DFT results

Q: What does r2SCAN+rVV10 give for a (0 1 0) slab of SnPbSTe in Cm (4.3 Å thick film)?
A: The surface energy σ is 0.29 J m⁻².

Task: estimate the PET-MAD-S 1.6 (machine-learned potential) result for AlWTi2 in P4/mmm.
Answer: VRH shear modulus G 59.48 GPa, VRH Young's modulus 156.3 GPa, C11 200.8 GPa, C12 118.4 GPa, C13 106.4 GPa and C33 197.6 GPa